ordered FeTe₀.₂₅Se₀.₇₅ (space group Amm2) by r2SCAN+rVV10 (remark: may be too low, without LO-TO splitting) -> phonon cutoff frequency 278 1/cm
CoGa2Al6 (space group P-62m) by r²SCAN -> energy below which phonons contribute half of the electrical resistivity at 77 K 6.5 meV
Cs2ZrSe3 (space group Cmcm), holes by r2SCAN + SOC -> peak relaxation-time-normalized power factor at 300 K 16 ×10¹⁰ W/(m K² s), peak relaxation-time-normalized power factor at 600 K 31 ×10¹⁰ W/(m K² s), peak relaxation-time-normalized power factor at 900 K 40 ×10¹⁰ W/(m K² s)
B₅CaF₃O₇ (space group Cmc2₁), n-type carriers by HSE06 + SOC -> Seebeck coefficient at 900 K and a carrier concentration of 1e+18 cm⁻³ -575 μV/K, Seebeck coefficient at 900 K and a carrier concentration of 1e+19 cm⁻³ -378 μV/K, Seebeck coefficient at 900 K and a carrier concentration of 1e+20 cm⁻³ -190 μV/K